Relaxed structures from a DFT study of an O vacancy near the interface of amorphous Al2O3 on monolayer WSe2

They can include metastable forms and reference structures, such as a clean host or a free molecule. Learned potentials proposed many of the starting structures, and made any amorphous part.

A periodic cell (Al64H8O99Se32W16, charge +2), relaxed in r2SCAN+rVV10:
219
Lattice="13.1978 0 0 0 11.4296 0 0 0 19.3007" pbc="T T T"
Se 0.879 0.962 1.546
Se 4.166 0.968 1.508
Se 7.479 0.97 1.514
Se 2.516 3.813 1.529
Se 5.824 3.808 1.524
Se 4.169 6.649 1.495
Se 0.867 6.673 1.538
Se 7.482 6.652 1.498
Se 10.778 6.684 1.547
Se 2.508 9.534 1.497
Se 5.813 9.535 1.472
Se 9.129 9.539 1.5
Se 12.419 9.547 1.523
Se 10.769 0.965 1.564
Se 9.121 3.817 1.557
Se 12.414 3.851 1.605
W 4.17 8.566 3.139
W 7.462 8.572 3.139
W 2.532 0.005 3.18
W 5.819 0.008 3.161
W 9.107 0.001 3.192
W 12.429 0.008 3.21
W 0.887 2.866 3.221
W 4.168 2.865 3.192
W 7.469 2.861 3.204
W 10.759 2.868 3.235
W 2.532 5.716 3.19
W 5.824 5.72 3.176
W 9.121 5.726 3.203
W 12.42 5.748 3.232
W 0.872 8.587 3.183
W 10.77 8.589 3.19
Se 4.181 0.953 4.849
Se 4.182 6.68 4.837
Se 7.461 6.692 4.839
Se 2.547 9.516 4.822
Se 5.803 9.52 4.796
Se 9.087 9.511 4.821
Se 7.452 0.945 4.856
Se 10.756 0.941 4.877
Se 0.894 0.953 4.865
Se 2.535 3.821 4.879
Se 5.814 3.823 4.859
Se 9.102 3.823 4.886
Se 12.426 3.826 4.894
Se 0.894 6.689 4.861
Se 10.759 6.699 4.878
Se 12.424 9.533 4.863
H 1.651 7.449 7.123
H 2.015 10.897 7.093
H 7.571 8.773 7.349
H 9.617 6.292 7.431
O 12.511 0.522 7.656
O 7.062 9.507 7.727
O 9.816 10.242 7.744
O 9.517 5.446 7.875
O 1.707 10.455 7.893
Al 10.768 0.371 7.972
O 1.538 2.215 7.974
O 9.228 1.105 8.142
O 6.899 6.098 8.105
O 1.508 7.501 8.082
O 11.731 3.152 8.304
O 7.043 3.39 8.269
O 12.271 8.892 8.332
Al 8.169 10.943 8.336
Al 13.086 2.131 8.423
O 12.12 5.933 8.368
O 4.41 7.534 8.368
O 6.809 0.657 8.507
Al 13.165 10.482 8.54
O 4.369 1.849 8.551
O 4.354 4.636 8.623
Al 5.587 8.908 8.639
Al 10.962 4.666 8.735
Al 8.001 4.914 8.726
Al 12.995 7.305 8.721
Al 5.394 3.238 8.764
Al 5.37 6.099 8.784
O 4.483 10.273 8.832
Al 8.174 2.2 8.96
Al 10.676 9.369 9.003
Al 5.229 0.414 9.21
Al 2.686 1.967 9.187
Al 2.857 7.316 9.238
O 9.313 3.62 9.35
Al 2.597 10.267 9.482
O 11.458 10.959 9.584
O 9.721 8.165 9.757
O 6.497 8.209 9.979
O 2.445 5.834 10.076
O 0.81 10.074 10.055
O 8.333 10.503 10.095
O 2.853 0.447 10.16
O 0.036 1.69 10.216
Al 3.684 4.556 10.396
O 2.988 8.691 10.355
O 2.517 3.147 10.54
O 0.22 7.387 10.477
O 5.367 3.403 10.617
O 7.654 4.947 10.628
O 10.587 5.422 10.613
O 5.1 6.02 10.597
O 7.907 1.813 10.662
Al 8.182 8.818 10.784
Al 12.054 0.579 11.009
O 5.278 0.669 10.971
Al 9.224 4.214 11.061
Al 1.016 5.93 11.194
Al 10.542 7.234 11.2
O 0.012 4.43 11.275
Al 0.02 9.112 11.346
Al 8.67 0.246 11.456
Al 0.895 2.775 11.525
Al 5.773 7.653 11.541
O 10.358 0.848 11.56
Al 6.4 1.896 11.629
Al 6.122 4.786 11.601
O 11.46 8.784 11.617
Al 3.597 0.616 11.825
O 8.899 7.475 11.84
O 10.373 3.359 12.102
Al 11.619 4.728 12.107
Al 3.003 8.712 12.151
O 6.827 8.971 12.185
O 12.623 10.761 12.234
O 9.124 10.064 12.441
O 1.846 0.963 12.629
O 12.603 1.808 12.62
O 1.857 6.198 12.649
O 11.452 6.462 12.648
O 4.361 7.723 12.647
O 1.283 8.849 12.61
O 3.604 10.373 12.593
O 6.441 6.312 12.697
O 7.449 0.798 12.755
O 6.686 3.333 12.795
O 4.446 4.75 12.918
Al 10.837 1.837 13.03
O 4.187 1.922 12.955
Al 10.878 9.971 12.963
O 1.677 3.452 13.122
Al 8.131 6.67 13.118
O 8.765 5.076 13.169
Al 0.309 0.438 13.492
Al 7.839 9.403 13.514
O 12.054 4.268 13.782
Al 2.485 5.075 13.819
Al 4.932 6.406 13.814
Al 5.057 3.23 13.941
O 10.783 0.054 13.955
Al 2.607 1.978 13.991
Al 7.793 4.052 14.137
Al 11.579 7.055 14.284
Al 1.012 8.912 14.34
Al 0.321 3.558 14.374
O 7.989 7.848 14.413
O 10.788 8.709 14.368
Al 3.727 10.429 14.362
Al 7.267 0.763 14.461
O 10.625 2.322 14.748
O 0.339 10.511 14.74
O 3.492 6.148 14.847
O 7.676 10.537 14.804
O 0.778 1.881 14.892
O 6.251 4.401 14.933
O 3.095 0.518 15.047
O 5.954 1.805 14.997
O 3.504 3.312 14.996
O 13.164 7.628 14.991
O 2.659 9.102 14.983
O 1.208 4.916 15.1
O 5.195 10.039 15.091
Al 10.939 4.042 15.184
O 10.744 5.894 15.407
O 5.733 6.984 15.479
Al 10.433 0.66 15.579
O 8.934 3.989 15.575
O 8.497 1.222 15.782
Al 7.365 7.623 16.116
Al 10.38 9.046 16.12
O 12.495 3.592 16.194
O 12.011 0.572 16.433
Al 4.258 6.51 16.363
O 9.684 10.604 16.524
Al 13.177 10.602 16.561
Al 7.933 10.665 16.565
Al 0.078 1.878 16.659
Al 6.381 4.722 16.664
Al 0.587 4.795 16.735
Al 9.481 6.058 16.729
O 9.27 7.811 16.671
Al 2.944 0.561 16.819
Al 5.794 1.724 16.774
Al 8.573 2.703 16.753
Al 3.383 3.55 16.769
Al 13.134 7.826 16.826
Al 2.798 9.025 16.809
Al 5.436 10.077 16.781
O 7.647 5.949 16.873
O 11.937 9.148 16.897
O 6.957 9.142 16.993
O 1.224 0.498 17.149
O 4.623 4.87 17.093
O 1.101 9.152 17.107
O 6.437 0.131 17.176
O 4.082 1.931 17.247
O 6.883 3.076 17.265
O 1.732 3.574 17.336
O 3.744 10.466 17.323
O 3.693 7.717 17.394
O 0.032 6.248 17.474
O 9.89 2.53 17.85
O 10.248 5.173 18.013
H 10.102 3.448 18.151
H 11.159 5.453 18.185
H 11.535 2.1 18.276
O 12.525 2.095 18.376
H 12.757 2.829 18.974

A periodic cell (Al64H8O99Se32W16, charge +2), relaxed in r2SCAN+rVV10:
219
Lattice="13.1978 0 0 0 11.4296 0 0 0 19.3007" pbc="T T T"
Se 0.652 0.488 1.599
Se 3.958 0.491 1.579
Se 7.266 0.491 1.598
Se 2.31 3.344 1.612
Se 5.613 3.334 1.602
Se 8.909 3.357 1.624
Se 0.643 6.191 1.61
Se 3.955 6.181 1.572
Se 7.269 6.187 1.591
Se 2.296 9.05 1.577
Se 5.608 9.058 1.566
Se 8.917 9.06 1.596
Se 12.2 9.061 1.606
Se 10.557 0.501 1.651
Se 12.176 3.378 1.678
Se 10.553 6.218 1.688
W 3.96 8.091 3.227
W 7.251 8.101 3.242
W 2.315 10.963 3.244
W 5.605 10.961 3.247
W 0.668 2.392 3.281
W 3.957 2.387 3.265
W 7.262 2.39 3.281
W 10.541 2.423 3.313
W 2.312 5.25 3.266
W 5.605 5.248 3.255
W 8.899 5.252 3.304
W 12.214 5.272 3.323
W 0.656 8.099 3.262
W 10.556 8.127 3.297
W 8.881 10.95 3.28
W 12.236 10.956 3.283
Se 0.694 0.487 4.924
Se 3.959 0.478 4.923
Se 7.233 0.478 4.939
Se 10.552 0.486 4.917
Se 2.319 3.349 4.943
Se 5.597 3.345 4.933
Se 3.961 6.204 4.92
Se 7.237 6.214 4.928
Se 2.327 9.048 4.896
Se 5.587 9.047 4.896
Se 8.874 9.038 4.931
Se 12.226 9.058 4.95
Se 8.885 3.357 4.977
Se 12.225 3.352 4.97
Se 0.682 6.207 4.957
Se 10.554 6.226 4.969
H 1.573 8.269 7.234
H 1.886 11.058 7.182
Al 10.598 0.438 7.479
H 9.595 6.435 7.453
H 7.567 8.702 7.498
O 12.344 0.585 7.659
O 9.733 10.309 7.714
O 7.044 9.458 7.808
O 1.398 2.177 7.868
O 9.486 5.591 7.9
O 1.6 10.49 7.909
O 9.154 1.202 8.034
O 1.454 7.666 7.986
O 6.859 6.256 8.091
O 7.119 3.469 8.195
O 11.703 3.324 8.263
O 4.354 4.56 8.313
O 4.386 7.542 8.261
O 12.212 9.012 8.305
Al 8.077 11.015 8.34
O 6.646 0.589 8.366
O 4.276 1.841 8.352
Al 12.958 2.193 8.397
O 12.103 6.062 8.352
Al 5.426 3.164 8.547
Al 5.279 6.057 8.615
Al 13.066 10.603 8.639
Al 7.962 5.062 8.707
Al 12.957 7.451 8.684
Al 5.548 8.886 8.685
Al 10.947 4.817 8.764
O 4.367 10.202 8.829
Al 2.602 1.947 9.03
Al 8.354 2.417 8.954
Al 10.641 9.537 9.02
Al 5.083 0.39 9.06
Al 2.817 7.311 9.077
O 9.366 3.802 9.418
Al 2.547 10.214 9.533
O 11.5 10.957 9.712
O 2.289 5.773 9.755
O 9.728 8.298 9.777
O 2.777 0.471 10.033
Al 3.6 4.528 10.041
O 0.809 10.078 10.079
O 8.349 10.613 10.097
O 13.165 1.749 10.171
O 6.412 8.37 10.151
O 2.917 8.533 10.35
O 2.473 3.152 10.38
O 5.358 3.394 10.386
O 4.856 5.893 10.382
O 7.905 1.865 10.546
O 7.584 5.084 10.516
O 0.182 7.436 10.457
O 10.601 5.592 10.639
O 5.176 0.749 10.78
Al 8.212 8.95 10.785
Al 11.979 0.681 11.012
Al 0.985 5.928 10.994
Al 9.194 4.478 11.139
Al 10.581 7.375 11.233
O 0.004 4.487 11.279
Al 6.314 1.97 11.377
Al 5.999 4.896 11.375
Al 0.019 9.19 11.374
Al 8.644 0.376 11.456
Al 0.894 2.77 11.487
O 10.326 1.022 11.639
Al 3.554 0.69 11.676
O 11.5 8.87 11.694
Al 5.782 8.128 11.786
O 8.934 7.675 11.872
O 10.358 3.514 12.149
Al 2.758 8.033 12.084
Al 11.628 4.826 12.151
O 12.657 10.876 12.239
O 6.947 9.286 12.345
O 2.074 6.346 12.358
O 3.614 10.522 12.425
O 7.179 0.794 12.546
O 1.795 1.148 12.502
O 6.58 3.424 12.547
O 6.423 6.533 12.545
O 9.28 10.267 12.472
O 12.615 1.957 12.588
O 1.27 8.857 12.632
O 11.483 6.555 12.681
O 4.197 1.999 12.828
O 4.426 4.845 12.825
O 4.365 7.83 12.767
O 8.655 5.201 12.869
O 1.738 3.606 13.028
Al 11.009 10.124 13.007
Al 10.878 2.008 13.099
Al 8.108 6.817 13.067
Al 0.278 0.581 13.473
Al 8.115 9.596 13.602
Al 2.65 5.162 13.677
Al 5.063 3.318 13.762
Al 7.706 4.071 13.785
O 12.096 4.38 13.827
Al 5.11 6.335 13.813
Al 2.633 2.094 13.87
O 11.026 0.196 14.041
Al 6.497 0.444 14.091
Al 3.708 10.55 14.126
Al 0.412 3.724 14.328
Al 11.676 7.155 14.298
Al 1.102 9.079 14.349
O 8.097 7.98 14.403
O 10.903 8.809 14.378
O 6.229 4.697 14.638
O 0.441 10.67 14.747
O 7.861 10.942 14.726
O 0.853 2.025 14.826
O 6.035 2 14.839
O 3.627 6.235 14.798
O 5.36 10.611 14.751
O 3.136 0.639 14.887
O 10.852 2.411 14.868
O 3.562 3.433 14.879
O 1.319 5.13 14.939
O 2.8 9.229 14.938
O 8.794 3.782 15.028
O 0.081 7.77 14.999
Al 11.069 4.128 15.337
O 10.845 6 15.436
O 5.918 7.041 15.594
Al 10.611 0.789 15.703
Al 7.602 7.783 16.139
Al 10.556 9.14 16.122
O 12.777 3.75 16.207
Al 4.349 6.622 16.347
Al 6.544 5.016 16.386
O 9.862 10.652 16.392
O 8.992 1.355 16.542
Al 5.658 10.358 16.518
Al 8.186 11.134 16.485
Al 3.13 0.7 16.648
O 12.166 0.728 16.629
Al 0.214 2 16.6
Al 5.963 1.986 16.625
Al 8.7 3.035 16.57
Al 3.61 3.733 16.649
Al 0.825 5.043 16.628
Al 0.14 10.756 16.585
O 9.401 7.984 16.703
O 7.951 6.028 16.762
Al 0.105 8.006 16.821
Al 2.949 9.157 16.756
O 7.09 9.389 16.774
Al 9.764 6.268 16.868
O 12.099 9.295 16.921
O 6.547 0.388 17.019
O 1.436 0.639 17.043
O 4.83 5.003 16.983
O 4.231 2.085 17.102
O 7.003 3.36 17.063
O 10.13 3.96 17.056
O 1.266 9.336 17.085
O 3.973 10.584 17.084
O 2.084 4.058 17.352
O 0.235 6.434 17.45
O 3.689 7.777 17.366
H 10.534 4.387 17.859
H 11.73 6.163 18.16
O 10.778 5.98 18.253
O 0.384 2.518 18.406
H 1.159 3.154 18.386
H 12.859 2.934 18.913

A periodic cell (Al64H8O99Se32W16, charge +1, net moment 1 μB), relaxed in r2SCAN+rVV10:
219
Lattice="13.1978 0 0 0 11.4296 0 0 0 19.3007" pbc="T T T"
Se 4.054 1.427 1.507
Se 7.37 1.43 1.479
Se 10.681 1.415 1.512
Se 2.405 4.275 1.509
Se 5.714 4.277 1.485
Se 9.022 4.286 1.488
Se 12.322 4.303 1.546
Se 4.066 7.129 1.485
Se 7.369 7.133 1.465
Se 0.769 7.155 1.508
Se 10.675 7.177 1.514
Se 2.412 10.006 1.504
Se 5.706 10.001 1.464
Se 9.024 10.012 1.48
Se 12.315 10.02 1.513
Se 0.798 1.401 1.579
W 5.72 0.47 3.146
W 5.723 6.184 3.148
W 9.018 6.2 3.149
W 4.074 9.038 3.145
W 7.355 9.044 3.121
W 2.437 0.463 3.203
W 9.023 0.481 3.163
W 12.308 0.469 3.215
W 0.772 3.331 3.208
W 4.068 3.337 3.17
W 7.371 3.333 3.15
W 10.658 3.323 3.155
W 2.425 6.183 3.164
W 12.314 6.213 3.183
W 0.767 9.056 3.172
W 10.662 9.061 3.176
Se 4.095 1.432 4.84
Se 7.356 1.43 4.821
Se 5.728 4.286 4.825
Se 9.009 4.283 4.816
Se 0.777 7.146 4.827
Se 4.081 7.136 4.816
Se 7.367 7.152 4.807
Se 10.65 7.152 4.842
Se 2.439 9.976 4.832
Se 5.719 9.995 4.804
Se 8.986 10.004 4.805
Se 0.779 1.423 4.871
Se 10.645 1.355 4.928
Se 2.427 4.288 4.856
Se 12.296 4.29 4.853
Se 12.298 9.994 4.868
H 1.536 7.478 7.068
H 1.876 10.588 7.175
Al 10.57 0.193 7.29
H 9.617 6.233 7.34
H 7.582 8.522 7.468
O 12.281 0.338 7.775
O 9.514 5.413 7.832
O 7.057 9.247 7.839
O 9.751 10.07 7.794
O 1.384 1.941 7.966
O 6.843 5.971 8.001
O 1.467 7.413 8.037
O 1.575 10.285 8.04
O 9.179 0.949 8.051
O 7.134 3.196 8.178
O 11.757 3.142 8.273
O 4.368 4.257 8.342
O 12.12 5.883 8.321
O 4.407 7.275 8.31
O 4.293 1.55 8.405
O 12.217 8.819 8.395
Al 8.119 10.793 8.418
O 6.681 0.377 8.469
Al 12.931 1.937 8.462
Al 5.456 2.863 8.566
Al 7.986 4.811 8.602
Al 5.289 5.768 8.598
Al 10.97 4.63 8.687
Al 12.963 7.257 8.723
Al 5.583 8.625 8.719
Al 13.047 10.408 8.765
O 4.395 9.934 8.883
Al 8.377 2.163 8.97
Al 5.107 0.118 9.139
Al 2.621 1.664 9.072
Al 2.834 7.063 9.112
Al 10.651 9.352 9.117
O 9.368 3.611 9.329
Al 2.543 9.963 9.591
O 2.33 5.52 9.803
O 9.747 8.115 9.9
O 11.524 10.685 9.922
O 2.835 0.207 10.104
Al 3.616 4.261 10.066
O 13.142 1.481 10.244
O 6.453 8.122 10.177
O 0.816 9.892 10.215
O 8.382 10.416 10.188
O 2.508 2.881 10.422
O 5.443 3.087 10.4
O 7.605 4.878 10.441
O 4.897 5.591 10.38
O 2.905 8.284 10.385
O 0.214 7.208 10.486
O 8.003 1.655 10.621
O 10.607 5.423 10.598
O 5.235 0.461 10.865
Al 8.279 8.764 10.923
Al 9.19 4.302 11.047
Al 1.01 5.695 11.015
Al 11.994 0.408 11.193
O 0.038 4.239 11.264
Al 6.076 4.602 11.318
Al 10.585 7.137 11.299
Al 6.384 1.697 11.42
Al 0.929 2.508 11.49
Al 0.016 8.948 11.458
Al 8.706 0.146 11.581
Al 3.601 0.393 11.746
Al 5.812 7.862 11.787
O 11.53 8.576 11.798
O 10.378 3.31 11.91
O 10.369 0.758 11.956
Al 11.643 4.596 12.042
O 8.943 7.402 11.979
Al 2.753 7.81 12.126
O 2.071 6.107 12.397
O 6.942 9.027 12.396
O 1.836 0.844 12.549
O 6.416 6.227 12.511
O 9.263 9.948 12.528
O 3.64 10.216 12.497
O 12.588 10.606 12.468
O 7.235 0.558 12.644
O 12.669 1.659 12.627
O 6.577 3.181 12.591
O 11.572 6.231 12.703
O 4.378 7.524 12.738
O 1.276 8.618 12.698
O 4.349 4.507 12.795
O 4.198 1.704 12.891
O 8.651 4.913 12.857
Al 10.971 2.096 13.043
O 1.7 3.327 13.037
Al 8.079 6.522 13.134
Al 10.972 9.715 13.164
Al 0.375 0.32 13.558
Al 5.01 5.965 13.636
O 11.924 3.853 13.714
Al 2.589 4.877 13.697
Al 8.088 9.282 13.696
Al 5.046 3.038 13.782
Al 7.705 3.83 13.842
Al 2.628 1.816 13.921
Al 6.565 0.191 14.201
Al 3.717 10.283 14.203
Al 0.329 3.412 14.316
Al 11.671 6.794 14.35
O 10.735 8.273 14.352
Al 1.095 8.825 14.419
O 7.878 7.657 14.482
O 6.232 4.553 14.657
O 10.831 10.624 14.7
O 0.878 1.751 14.85
O 10.8 1.907 14.788
O 3.668 5.968 14.78
O 0.513 10.442 14.828
O 5.369 10.379 14.827
O 6.05 1.778 14.882
O 3.525 3.169 14.882
O 1.214 4.883 14.896
O 7.882 10.61 14.852
O 3.118 0.357 14.966
O 8.889 3.514 15.022
O 0.055 7.514 15.023
O 2.81 8.941 14.988
Al 10.928 3.7 15.359
O 10.867 5.606 15.461
Al 10.538 0.467 15.902
Al 10.517 9.15 15.982
O 12.673 3.474 16.074
O 5.933 6.703 16.181
Al 7.602 7.531 16.299
Al 4.245 6.287 16.422
O 8.85 1.118 16.485
Al 6.469 4.901 16.47
Al 8.637 2.809 16.605
Al 0.686 4.739 16.586
O 9.424 7.818 16.631
Al 5.626 10.115 16.603
Al 0.09 10.545 16.636
Al 3.091 0.396 16.734
O 12.186 0.555 16.678
Al 5.927 1.774 16.676
Al 0.309 1.86 16.708
Al 3.456 3.369 16.666
Al 8.133 10.859 16.662
O 8.07 5.709 16.766
Al 9.808 6.127 16.832
Al 0.036 7.765 16.849
Al 2.878 8.845 16.813
O 12.062 9.085 16.853
O 7.046 9.152 16.899
O 9.778 10.427 16.942
O 4.648 4.634 17.004
O 6.477 0.164 17.095
O 4.186 1.788 17.131
O 6.948 3.184 17.064
O 10.207 3.407 17.128
O 1.207 9.101 17.133
O 3.929 10.257 17.149
O 1.412 0.435 17.186
O 1.78 3.431 17.155
O 0.157 6.147 17.427
O 3.37 7.348 17.381
H 10.463 4.113 17.802
O 10.657 5.591 18.261
H 11.611 5.781 18.25
O 12.79 2.312 18.41
H 11.927 1.914 18.61
H 12.889 3.115 18.952

A periodic cell (Al64H8O99Se32W16, charge +1, net moment 1 μB), relaxed in r2SCAN+rVV10:
219
Lattice="13.1978 0 0 0 11.4296 0 0 0 19.3007" pbc="T T T"
Se 4.304 0.892 1.445
Se 7.614 0.873 1.431
Se 5.953 3.73 1.439
Se 1.059 6.622 1.421
Se 4.312 6.579 1.444
Se 7.62 6.582 1.409
Se 5.952 9.452 1.416
Se 9.274 9.451 1.427
Se 1.019 0.889 1.506
Se 10.932 0.856 1.459
Se 2.644 3.743 1.475
Se 9.262 3.72 1.457
Se 10.927 6.591 1.468
Se 2.649 9.464 1.463
Se 12.577 9.462 1.479
Se 12.538 3.82 1.603
W 4.309 2.791 3.123
W 7.6 2.773 3.108
W 5.983 5.641 3.101
W 9.237 5.63 3.109
W 2.66 5.656 3.136
W 1.026 8.472 3.139
W 4.318 8.493 3.095
W 7.611 8.486 3.073
W 10.905 8.504 3.118
W 2.679 11.375 3.136
W 5.958 11.356 3.093
W 9.269 11.354 3.11
W 10.86 2.72 3.155
W 1.028 2.79 3.175
W 12.655 5.774 3.167
W 12.565 11.361 3.163
Se 5.963 9.444 4.737
Se 10.889 0.845 4.839
Se 1.026 0.881 4.824
Se 4.338 0.886 4.792
Se 7.6 0.864 4.773
Se 2.678 3.745 4.818
Se 5.963 3.74 4.781
Se 9.23 3.729 4.784
Se 12.533 3.779 4.793
Se 4.343 6.595 4.773
Se 7.614 6.608 4.768
Se 10.888 6.606 4.786
Se 9.237 9.438 4.757
Se 12.56 9.444 4.807
Se 2.688 9.454 4.778
Se 1.083 6.625 4.868
H 9.568 6.109 6.999
H 1.392 7.244 7.094
H 2.084 10.378 7.108
H 7.507 8.817 7.479
O 9.453 5.369 7.605
O 12.472 0.36 7.742
O 6.981 9.574 7.783
O 9.736 10.265 7.876
O 1.49 2.085 7.956
O 6.833 6.213 8.007
O 1.707 10.238 7.987
Al 10.715 0.393 8.084
O 11.624 2.937 8.098
O 1.298 7.422 8.054
O 9.178 1.157 8.186
O 7.016 3.465 8.193
O 4.295 7.611 8.28
Al 13.045 2.015 8.387
Al 10.855 4.48 8.442
O 4.285 4.702 8.387
O 12.025 5.783 8.421
Al 8.088 10.988 8.418
O 6.752 0.736 8.535
O 4.313 1.854 8.525
O 12.107 8.864 8.53
Al 5.325 3.285 8.602
Al 7.951 5.02 8.591
Al 13.162 10.35 8.552
Al 5.281 6.173 8.656
Al 5.498 8.962 8.68
Al 12.814 7.222 8.79
Al 8.142 2.313 8.939
O 4.406 10.319 8.917
Al 2.74 7.324 9.125
Al 2.643 1.926 9.181
Al 10.534 9.465 9.224
Al 5.19 0.463 9.263
O 9.335 3.764 9.317
Al 2.576 10.227 9.61
O 11.26 11.077 9.771
O 2.348 5.831 9.975
O 6.315 8.309 10.041
O 9.579 8.346 10.109
O 0.721 10.166 10.148
O 2.841 0.446 10.21
O 13.145 1.782 10.218
Al 3.627 4.572 10.184
O 8.266 10.643 10.195
O 2.42 3.196 10.43
O 5.198 3.527 10.402
O 7.602 5.066 10.426
O 2.846 8.574 10.391
O 4.962 6.04 10.47
O 0.153 7.423 10.504
O 7.922 1.949 10.647
O 10.449 5.717 10.782
O 5.32 0.67 11.035
Al 12.028 0.665 11.123
Al 9.158 4.481 11.088
Al 1.022 6.017 11.172
O 13.196 4.572 11.279
Al 6.102 4.798 11.33
Al 8.295 9.117 11.293
Al 8.827 0.471 11.36
Al 0.846 2.921 11.44
Al 10.465 7.371 11.443
Al 13.171 9.145 11.406
Al 5.706 7.688 11.528
O 10.433 1.1 11.819
Al 6.525 1.767 11.758
O 11.457 8.858 11.753
Al 3.593 0.479 11.871
O 10.422 3.566 11.915
Al 11.596 4.924 12.065
Al 2.832 8.242 12.21
O 8.951 7.644 12.332
O 6.751 8.991 12.358
O 9.226 10.32 12.426
O 12.516 10.854 12.403
O 6.397 6.267 12.484
O 3.626 10.196 12.542
O 12.724 1.9 12.63
O 6.459 3.396 12.589
O 2.03 6.438 12.554
O 1.885 0.794 12.713
O 11.645 6.57 12.731
O 1.201 8.88 12.669
O 7.721 0.899 12.796
O 4.407 7.642 12.762
O 4.117 1.842 12.924
O 4.226 4.706 12.879
Al 11.025 2.364 13.027
O 1.655 3.506 13.029
O 8.533 4.946 12.988
Al 10.89 9.993 13.12
Al 7.985 6.587 13.268
Al 0.343 0.471 13.543
O 11.96 4.133 13.709
Al 5.033 6.109 13.73
Al 4.9 3.204 13.758
Al 2.562 5.131 13.755
Al 8.704 0.035 13.956
Al 2.602 1.885 13.98
Al 7.522 3.884 14.062
Al 6.729 9.114 14.085
Al 0.334 3.575 14.315
Al 3.726 10.235 14.279
O 10.46 11.278 14.344
Al 11.611 7.138 14.353
Al 0.971 8.965 14.395
O 10.779 8.713 14.473
O 7.333 7.531 14.675
O 10.757 2.265 14.788
O 6.11 2.416 14.83
O 6.216 4.97 14.766
O 7.854 10.206 14.792
O 0.339 10.559 14.806
O 0.883 1.887 14.868
O 3.424 3.246 14.927
O 3.691 6.144 14.886
O 3.27 0.359 15.015
O 1.224 5.016 14.973
O 2.638 9.014 15.01
O 5.265 9.669 14.967
O 13.183 7.673 15.075
O 8.858 3.832 15.285
Al 10.922 4.022 15.315
O 10.725 5.907 15.276
O 8.493 1.046 15.6
Al 10.483 0.782 15.945
O 12.611 3.618 16.086
Al 10.347 9.138 16.213
Al 5.83 1.862 16.472
Al 8.49 2.625 16.486
Al 7.953 10.843 16.466
O 12.167 0.648 16.558
Al 0.635 4.857 16.635
Al 6.35 4.945 16.643
Al 4.112 6.32 16.595
Al 7.413 7.527 16.554
Al 0.031 10.645 16.628
Al 0.302 1.973 16.681
Al 3.358 3.387 16.702
Al 9.619 6.022 16.675
O 9.329 7.778 16.738
Al 5.52 10.059 16.716
Al 3.074 0.413 16.777
O 5.768 6.797 16.762
Al 2.731 8.861 16.834
O 9.666 10.639 16.804
O 6.333 0.203 16.863
O 7.916 5.782 16.941
Al 13.131 7.867 16.909
O 11.935 9.192 16.952
O 1.376 0.508 17.147
O 4.129 1.824 17.123
O 6.91 3.15 17.142
O 4.53 4.632 17.086
O 7.027 9.236 17.057
O 1.673 3.477 17.193
O 1.084 9.225 17.175
O 3.829 10.24 17.228
O 9.841 1.939 17.393
O 10.408 4.577 17.354
O 13.16 6.228 17.428
O 3.014 7.307 17.409
H 11.222 4.727 17.851
H 10.4 2.473 17.965
O 12.697 2.286 18.365
H 12.313 1.512 18.814
H 13.027 2.891 19.067
